{"formula": "gas-phase dissociative ionization e⁻ + Ni(CO)2(NMe3) → Ni(CO)2 + NMe3⁺ + 2 e⁻", "xc": "ωB97M-V//ωB97X-D3(BJ)", "remark": "not checked against measurements", "thermochemical threshold energy at 0 K [eV]": 8.71}
{"formula": "β-Ga₂O₃ (space group C2/m) doped with 3.2×10²¹ cm⁻³ Br (5.56% substitution on the O sublattice)", "case": "periodic array of neutral dopants, site beside 3 Ga (1 of them tetrahedral), at the undoped r2SCAN lattice, no spin-orbit coupling", "xc": "TASK on r²SCAN geometries", "remark": "not checked against measurements; forms that distort the whole host were lower", "Fermi level above the conduction band edge (undoped host with as many electrons in jellium) [eV]": 1.837}
{"formula": "amorphous Si₃N₄ with 4.3×10¹⁴ cm⁻² NH₂ and 4.3×10¹⁴ cm⁻² NH", "case": "reaction [C2H3O2]* + Hf(NO3)4 → NO3* + [C2H3O2]Hf(NO3)3 at a full inhibitor layer of acetic acid (bound by AcOH + NH2* → C2H3O2* + NH3; 4.3 per nm²), less one molecule per cell,, lateral cell area: 1.16 nm²", "xc": "optB88-vdW//r²SCAN+rVV10", "remark": "not checked against measurements; its edge-sharing tetrahedra may be unusually reactive; one patch of a glass that a learned potential made; the slab has a lower form", "reaction energy (from the separated reactants to the adsorbed products) [eV]": -0.91, "reaction energy (from the separated reactants to the separated products) [eV]": 0.02}
{"formula": "gaseous AlMe2(NH2)", "case": "name: amidodimethylaluminium", "xc": "ωB97M-V//ωB97X-D3(BJ)", "vertical ionization energy [eV]": 9.67}